Computed values

formula & space group & case & functional & result \\
\hline
hexagonal BaMo3Se3 & P6_3/m & (10-10) surface plane, 7.7 Å thick film & optB86b-vdW & work function 2.78 eV \\
hexagonal N2TaY & P6_3/mmc & (11-20) surface plane, 7.9 Å thick film & PET-MAD-S 1.6 (machine-learned potential) & surface energy 2.42 J/m² \\